At the mBEEF level, Al2PAs [No. 160] (-2.4% biaxial (10-10) strain at constant perpendicular cell length) shows a strain-induced change in total energy of 17.17 meV atom⁻¹ and a mean biaxial stress (tension positive) of -5.480 GPa.
According to PET-MAD-S 1.6 (machine-learned potential), In4Y2O9 [No. 8] (+2% biaxial (001) strain at constant perpendicular cell length) has a strain-induced change in total energy of 11.36 meV atom⁻¹ and a mean biaxial stress (tension positive) of 6.775 GPa.
According to CHGNet 0.3.0 (machine-learned potential), SnAlFe14 [No. 65] (under biaxial strain of -1% in the (010) plane) has a strain-induced change in total energy of 1.765 meV atom⁻¹ and a mean biaxial stress (tension positive) of -2.403 GPa.
At the r²SCAN level, D024 TiPt3 [P63/mmc] (+2% biaxial strain in the (0001) plane) shows a strain-induced change in total energy of 15.84 meV atom⁻¹ and a mean biaxial stress (tension positive) of 8.319 GPa.
According to optB88-vdW, Ni3Tl2Se4 [No. 69] (applied [010]–[100] shear of +2.4%) has a strain-induced change in total energy of 0.646 meV atom⁻¹ and a tangential stress of 0.346 GPa.
According to SevenNet-0+D3(BJ) (machine-learned potential), C8H8N18O8 [No. 2] (under biaxial strain of -1% in the (001) plane) (remark: doubtful: it relaxed to a cell whose proportions differ from the given one's by over 8%) has a strain-induced change in total energy of 0.060 meV atom⁻¹ and a mean biaxial stress (tension positive) of -0.104 GPa.
According to MACE-MPA-0 (machine-learned potential), ScZrBi [I4/mmm] (-3% biaxial strain in the (110) plane) has a strain-induced change in total energy of 24.90 meV atom⁻¹ and a mean biaxial stress (tension positive) of -5.878 GPa.
At the PET-OMAD-S (machine-learned potential) level, spinel Ga2ZnO4 (under biaxial strain of +1% in the (001) plane) shows a strain-induced change in total energy of 1.474 meV atom⁻¹ and a mean biaxial stress (tension positive) of 2.220 GPa.
According to MACE-MPA-0 (machine-learned potential), BiHfCa2O6 [No. 146] (under uniaxial strain of +1% in the [1-100] direction) has a strain-induced change in total energy of 0.718 meV atom⁻¹ and a stress along the uniaxial loading direction (positive for tension) of 1.602 GPa.
At the PET-MAD-S 1.6 (machine-learned potential) level, WTiO4 [I41md] (+1.6% biaxial strain in the (001) plane) shows a strain-induced change in total energy of 13.80 meV atom⁻¹ and a mean biaxial stress (tension positive) of 5.708 GPa.
According to MACE-MPA-0 (machine-learned potential), Ba3Ga4Ge2 [C2/m] (-1.5% biaxial strain in the (001) plane) has a strain-induced change in total energy of 3.422 meV atom⁻¹ and a mean biaxial stress (tension positive) of -1.337 GPa.
According to PBEsol, AlHg2CuSe4 [No. 8] (under uniaxial strain of +2% in the [001] direction) has a strain-induced change in total energy of 1.355 meV atom⁻¹ and a stress along the uniaxial loading direction (positive for tension) of 0.896 GPa.